When Nb6AlGa in Pm-3 is calculated with PBEsol, the volume is 16.9 Å³/atom.